{"compound": "(101) surface of α-cristobalite SiO₂ with 4.9 Q³ silanols/nm²", "system": "band of the bend of OH bonded to Si (one mode per cell) at the reacting site after the step O-HfCl3* + H2O → O-HfCl2(OH)* + HCl (earlier: HfCl4 binds at O-H and loses Cl as HCl), 1.6 nm² cell", "method": "r²SCAN+rVV10", "remark": "such values missed their lab check in r2SCAN+rVV10; the product may have lower forms", "harmonic wavenumber [cm-1]": 881}
{"compound": "β-Si₃N₄(101̄0) (NH₂: 4.5 nm⁻², NH: 4.5 nm⁻²)", "system": "band of the antisymmetric deformation of CH3 bonded to Si (6 modes per cell) at the reacting site after the step N-H* + SiMe3(NMe2) → N-SiMe3* + HNMe2, 1.3 nm² cell", "method": "DFT-PBEsol", "remark": "such values missed their lab check in r2SCAN+rVV10; the product may have lower forms", "harmonic wavenumber (intensity-weighted mean) [cm-1]": 1389}
{"compound": "hydroxylated m-HfO₂(1̄11) with 2.3 terminal and 2.3 bridging OH groups per nm²", "system": "band of the bend of CH bonded to two C and Ru (the 5th highest in wavenumber of 6 such; 2 modes per cell) at the reacting site after the step O-H* + RuCp2 → O-Ru(C5H5)* + CpH, 1.3 nm² cell", "method": "r²SCAN+rVV10", "remark": "such values missed their lab check in r2SCAN+rVV10; the product may have lower forms", "harmonic wavenumber (intensity-weighted mean) [cm-1]": 925}